Computed values

| Crystal | Symmetry | System | Theory | Remark | Substitution energy [eV] |
|---|---|---|---|---|---|
| P₄N₆O | Pnnm | substitutional Sb impurity at the P site (Sb_{P}) (next to 4 N), 1/16 substitution | PBEsol | - | 4.32 |
| Pd₁₃In₃ | Amm2 | substitutional Cd impurity at the In site (Cd_{In}) (next to 1 In and 11 Pd), 1/6 substitution | HSE06 | - | 0.91 |
| Ag₂In₂GeO₆ | C2/m | substitutional N impurity at the O site (N_{O}) (4-fold site), 1/18 substitution | PBEsol | - | 3.94 |
| Nb₃Te₄ | P6₃/m | substitutional Ag impurity at the Nb site (Ag_{Nb}), 1/12 substitution | r2SCAN | - | 1.67 |
| Fe₃Pt₅ | P2/m | substitutional Al impurity at the Fe site (Al_{Fe}) (next to 2 Fe and 10 Pt), 1/12 substitution | r2SCAN | - | -1.57 |
| Ga₃Al₄As₂Sb₅ | P1 | substitutional Sn impurity at the Al site (Sn_{Al}) (site 3 of 4), 1/8 substitution | PET-MAD-S 1.6 (machine-learned potential) | - | 0.82 |
| Cu3Zn | P63/mmc | Ni substituting for Zn, 1 in 6 | PET-OMat-S (machine-learned potential) | - | 0.40 |
| D022 VAl₃ | - | substitutional Ta impurity at the Al site (Ta_{Al}) (site 2 of 2), 1/27 substitution | HSE06 | - | 1.61 |
| CsSnSb | P3m1 | substitutional Bi impurity at the Sb site (Bi_{Sb}), 1/9 substitution | SCAN+rVV10 | doubtful: it includes the strain energy of another functional's geometry | 0.11 |
| LaAuPb | Cmc21 | Ce substituting for La, 1 in 8 | PET-OMat-S (machine-learned potential) | - | 0.71 |
| cristobalite-type GeO₂ | P4₁2₁2 | substitutional Ga impurity at the Ge site (Ga_{Ge}), 1/8 substitution | PBEsol+D3(BJ) | doubtful: it includes the strain energy of another functional's geometry | 1.99 |
| Mo₂V₂STe₇ | P3m1 | substitutional Cr impurity at the vanadium site (Cr_{V}) (6-fold site), 1/6 substitution | r²SCAN+rVV10 | doubtful: it includes the strain energy of another functional's geometry | 0.79 |
| Sc₂ZrAl₆ | P6/mmm | substitutional Hf impurity at the Zr site (Hf_{Zr}), 1/6 substitution | r²SCAN+SOC | - | 0.33 |
| Ba₂MgAg₃Zn₄ | C222 | substitutional Ga impurity at the Zn site (Ga_{Zn}) (site 1 of 3), 1/12 substitution | PBEsol | - | -0.30 |
| Nb8AsP7 | Amm2 | Se substituting for P (site 4 of 5), 1 in 14 | r2SCAN | - | 0.53 |
| H₂CuSeO₅ | P-1 | substitutional F impurity at the O site (F_{O}) (site 5 of 5), 1/20 substitution | PBEsol | - | -0.69 |